Calculated properties

Task: estimate the PBEsol + Kubo-Greenwood result for random substitution of tantalum by aluminum in trigonal Ta2N (P-3m1, #164) (12.1 per 100 lattice sites, or 18% of the Ta sites, atoms at rest, averaged over directions) (remark: not checked against measurements).
Answer: electrical resistivity in the T → 0 limit 99.3 micro-ohm cm and residual resistivity per unit defect concentration 8.2 μΩ cm per % of sites